Calculated properties

the third transition state in the aqueous cleavage of the Ge-Ge bond of Ge(OH)3-GeH3 (a cluster model of germanium) by F⁻ with NH4⁺, 3 further explicit waters, etchant at 1 mol/L, its parts already together, associative path; at this point: H transfer by B3LYP-D4/C-PCM => Ge-Ge bond distance (bond to the leaving group) 4.093 Å, abs(ν_imag) 1342 cm^-1